| Formula | Symmetry | Method | red-green coordinate a* minus yellow-blue coordinate b* |
|---|---|---|---|
| layered perovskite Sr₂MoO₄ | I4/mmm | r²SCAN | -39 |
| NaPtB | Cmce | r²SCAN | -15 |